First-principles data

1. monoclinic hafnium dioxide [P21/c], (Ba_{Hf} + F_{O}) complex, O site with Hf coordination number 3 and average bond distance 2.08 Å, supercell moment 1 μB for charge -2, 0 μB for charge -3: HISS + one-dimensional multiphonon theory with HSE06 coupling (remark: it has rearranged away from the named sites; one charge is never the lowest (negative U); such values missed their lab check badly, and real capture can be far faster) direct multiphonon capture cross-section at 300 K (electron capture at charge -2) 6.1e-20 cm²
2. α-aluminium oxide [R-3c], point defect Ag_{i}, total spin moment of 0 μB in the +1 charge state and 1 μB in the 0 charge state: r2SCAN + one-dimensional multiphonon theory with HSE06 coupling (remark: the same atoms are lower as another defect; one charge is never the lowest (negative U); from an extrapolated curve; near or past the s-wave limit, so it only shows fast capture; such values missed their lab check badly, and real capture can be far faster) direct multiphonon capture cross-section at 300 K (electron capture at charge +1) 3.3e-13 cm²
3. β-trisilicon tetranitride [P63/m], (B_{Si} + C_{Si}) complex, net spin moment: 1 μB for charge 0, 0 μB for charge -1, metastable defect configuration for charge 0: HSE06 + one-dimensional multiphonon theory (remark: the pair isn't bound at some charges; from an extrapolated curve; near or past the s-wave limit, so it only shows fast capture; such values missed their lab check badly, and real capture can be far faster) direct multiphonon capture cross-section at 300 K (hole capture at charge -1) 2.8e-13 cm², direct multiphonon capture cross-section at 150 K (hole capture at charge -1) 5.7e-13 cm², direct multiphonon capture cross-section at 450 K (hole capture at charge -1) 1.9e-13 cm², direct multiphonon capture coefficient at 300 K (hole capture at charge -1) 3.3e-06 cm³/s, activation energy of the capture cross-section near 300 K (hole capture at charge -1) -0.03 eV